Simulation summary

At the rev-vdW-DF2 level, a 2D slab of zirconium tin selenide ZrSnSe4 [P2/m, #10] (2 ML) shows an electronic density of states near the Fermi level (within about 0.2 eV) of 0.241 states/eV per atom. According to GGA-PBEsol, the (10-10) surface of PtAs [P63/mmc] (10.1 Å film) (remark: doubtful) has an electronic density of states near the Fermi level (within about 0.2 eV) of 0.527 states/eV per atom. At the HSE06 hybrid DFT level, a (110)-cut slab of calcium lanthanum sulfide CaLaS2 (~12 Å thick ({100} of the parent cubic lattice), outermost Ca replaced by Mg) shows an electronic density of states near the Fermi level (within about 0.2 eV) of 0.333 states/eV per atom. According to AM05, the (10-10) facet of Ca-Pd-Ga-Al compound CaPd4Ga2Al [R-3m, #166] (film thickness 6.2 Å) has an electronic density of states near the Fermi level (within about 0.2 eV) of 0.509 states/eV per atom.